Ni3ZrGe2 (space group P6_3/mmc) was studied in DFT-r2SCAN, where its density of states within about 0.4 eV of the Fermi level equals 0.598 states/eV per atom.

Within r2SCAN+rVV10, a neutral H interstitial in Y2Pt5Cu5 (space group Pmmm) (24-atom cell) is found to have a density of states within about 0.4 eV of the Fermi level of 0.344 states/eV per atom.